First-principles data

## O2 on a-SiO2 with 4.1 F per nm², not dissociated, surface concentration 0.69E14 cm-2
r2SCAN+rVV10 results
remark: one small patch, and a learned potential made the glass; the surface is metastable, as it has a lower form
adsorption-induced deformation energy of the surface: 0.00 eV
adsorbate deformation energy: 0.00 eV
interaction energy of the deformed adsorbate and surface: -0.21 eV
nonlocal correlation contribution to the adsorption energy (dispersion): -0.15 eV
ΔE_ZPE on adsorption: 0.02 eV
highest adsorbate harmonic frequency: 1619 1/cm